Cu substituting for Ni (12-fold site) in Ti5Ni7 (space group P-3m1) (1 in 21) was studied in PET-OMat-S (machine-learned potential), where its ΔE_sub equals 0.60 eV.

Within HSE06, K substituting for Hf (13-fold site) in Hf3Te2 (space group I4/mmm, tetragonal) (1 of 15 replaced) (remark: doubtful: it includes the strain energy of another functional's geometry) is found to have a ΔE_sub of 2.53 eV.

Within r2SCAN, Ge substituting for Bi (9-fold site) in Sr2Bi3 (space group C2/m) (1 in 15) is found to have a ΔE_sub of 0.69 eV.

Within optB88-vdW, Bi substituting for Cd in cinnabar-type cadmium telluride (1 of 12 replaced) (remark: doubtful: it includes the strain energy of another functional's geometry) is found to have a ΔE_sub of 0.57 eV.

Al substituting for Fe (16-fold site) in Fe5Hf (space group F-43m, cubic) (1 of 20 replaced) was studied in PBEsol, where its ΔE_sub equals -1.16 eV.

Bi substituting for Mo (3-fold site) in MoReS3Te (space group Pm, monoclinic) (1 of 4 replaced) was studied in r²SCAN+rVV10, where its ΔE_sub equals 4.07 eV.

Within optB86b-vdW, Cu substituting for Zn (site 1 of 2) in β-ZnP2 (space group P21/c) (1 in 8) (remark: doubtful: it includes the strain energy of another functional's geometry) is found to have a ΔE_sub of 0.35 eV.

Ag substituting for Ti in CGaTi2 MAX phase (space group P63/mmc, hexagonal) (1 of 16 replaced) was studied in MS1 (remark: doubtful: it includes the strain energy of another functional's geometry), where its ΔE_sub equals 3.94 eV.

Within PBEsol, Br substituting for S (site 1 of 6) in ordered ZnS0.75Se0.25 (space group Cm, monoclinic) (1 of 12 replaced) is found to have a ΔE_sub of 1.89 eV.

Within TM, Bi substituting for Mo (site 1 of 2) in Mo2Se8TaW (space group Cm, monoclinic) (1 of 4 replaced) (remark: doubtful: it includes the strain energy of another functional's geometry) is found to have a ΔE_sub of 4.73 eV.

Bi substituting for S in Cu2ZnSnS4 (space group I-42m) (1 in 16) was studied in r²SCAN+rVV10, where its ΔE_sub equals 2.52 eV.

Within MACE-MPA-0 (machine-learned potential), Bi substituting for Se in NbSn4S8Se2 (space group P-3m1) (1 in 6) (remark: doubtful: it includes the strain energy of another functional's geometry) is found to have a ΔE_sub of 0.85 eV.

N substituting for O (site 1 of 4) in O8Si3Zn2 (space group C2/m, monoclinic) (1 of 24 replaced) was studied in r2SCAN, where its ΔE_sub equals 4.46 eV.

As substituting for Ge (next to 3 Ge and 1 Sn) in ordered Sn0.6Ge0.4 (space group Cm, monoclinic) (1 of 12 replaced) was studied in LDA (remark: doubtful: it includes the strain energy of another functional's geometry), where its ΔE_sub equals 0.26 eV.

Within PBEsol, Ni substituting for Cu in stannite copper cadmium tin selenide (1 of 8 replaced) (remark: doubtful) is found to have a ΔE_sub of 0.48 eV.

Pb on a lattice site in aluminum (space group I4/mmm, tetragonal) (1 of 36 replaced) was studied in LDA (remark: doubtful: it includes the strain energy of another functional's geometry), where its ΔE_sub equals 1.35 eV.

Sc substituting for Ta in C4MoTaZr2 (space group P1, triclinic) (1 of 4 replaced) was studied in PET-OMat-S (machine-learned potential), where its ΔE_sub equals -0.15 eV.

Within LDA+SOC, Zn substituting for Al (next to 4 N) in Al3N2As (space group P63mc) (1 in 24) is found to have a ΔE_sub of 0.73 eV.

Within PET-OMat-S (machine-learned potential), Au substituting for Li (4-fold site) in anticotunnite lithium oxide (1 of 32 replaced) is found to have a ΔE_sub of 3.83 eV.

Within HSE06, Se substituting for Si in cadmium silicon phosphide chalcopyrite (1 of 8 replaced) (remark: doubtful: it includes the strain energy of another functional's geometry) is found to have a ΔE_sub of 3.37 eV.

As substituting for S (site 2 of 2) in Ag2S3SnTeZn (space group P1, triclinic) (1 of 15 replaced) was studied in rev-vdW-DF2 (remark: doubtful: it includes the strain energy of another functional's geometry), where its ΔE_sub equals 1.49 eV.

Within vdW-DF2, S substituting for O (6-fold site) in BaO6PbTa2 (space group Cmmm, orthorhombic) (1 of 18 replaced) is found to have a ΔE_sub of 4.12 eV.

Zr substituting for Sc (next to 4 Ag and 6 Ga) in AgGa2Sc2 (space group C2/m, monoclinic) (1 of 12 replaced) was studied in HSE06, where its ΔE_sub equals 0.29 eV.

Y substituting for La (15-fold site) in AlLa3O (space group Cmcm, orthorhombic) (1 of 18 replaced) was studied in r²SCAN+rVV10, where its ΔE_sub equals -0.29 eV.

Vanadium substituting for Si in AlCNSi (space group P3m1, trigonal) (1 of 18 replaced) was studied in PBEsol, where its ΔE_sub equals 2.26 eV.

Within HSE06, Li substituting for Si in gamma-nickel orthosilicate (1 of 4 replaced) is found to have a ΔE_sub of 7.68 eV.

Sb substituting for P in ordered AlP0.25As0.75 (space group I-42m, tetragonal) (1 of 5 replaced) was studied in r²SCAN+rVV10, where its ΔE_sub equals 1.25 eV.

Within optPBE-vdW, As substituting for Si in LaPdSi (space group P63/mmc, hexagonal) (1 of 8 replaced) is found to have a ΔE_sub of -1.08 eV.

Within PET-OMat-S (machine-learned potential), Ag substituting for Sr in strontium orthostannate (space group Cmce, orthorhombic) (1 of 8 replaced) is found to have a ΔE_sub of 6.42 eV.

As substituting for S in Cd3SSe2 (space group Cc, monoclinic) (1 of 6 replaced) was studied in HSE06, where its ΔE_sub equals 2.46 eV.

In substituting for Sc in ScSnTe (space group P4/nmm, tetragonal) (1 of 8 replaced) was studied in r2SCAN, where its ΔE_sub equals 3.16 eV.

Sn substituting for Ga (site 2 of 3) in Ga3AlAs2Sb2 (space group P1) (1 in 12) was studied in PBEsol, where its ΔE_sub equals 0.92 eV.